Ru-Cu compound RuCu8 [I4/mmm, #139], external pressure of 6 GPa
functional: HISS
volume: 12 Å3/atom

Ge3Pb3C2 [Pmm2, #25]
functional: PET-OMat-S (machine-learned potential)
volume: 22 Å3/atom